| Formula | Symmetry | System | Theory | Remark | Result | measured |
|---|---|---|---|---|---|---|
| hexagonal TaC | P-6m2 | same cell size and shape as TaN | PET-OMat-S (machine-learned potential) | - | shear modulus (Hill average) 144.1 GPa; Young's modulus (Hill average) 379.6 GPa; elastic constant C11 545.6 GPa; elastic constant C12 243.2 GPa; elastic constant C13 212.9 GPa; elastic constant C33 698.4 GPa | unstrained TaC (B1, Fm-3m): shear modulus = 220 GPa (300 K); unstrained TaC (Fm-3m): Young's modulus = 560 GPa |
| perovskite BaZrS3 | - | ε_biax = -3% in the (010) plane | PBE0@PBE | - | calculated smallest direct gap 2.408 eV | unstrained BaZrS3 (perovskite, Pnma): band gap = 1.73 eV (direct, UV-Vis and photoluminescence) |
| 1T-SnSe2 | P-3m1 | +3% uniaxial strain along [1-100], other dimensions held | SevenNet-0+D3(BJ) (machine-learned potential) | without LO-TO splitting | highest zone-center phonon 188 cm⁻¹ | - |
| monoclinic GeSi2N4 | P21/m | ε_biax = -2% in the (001) plane | HSE06@PBE | - | calculated smallest direct gap 5.224 eV | - |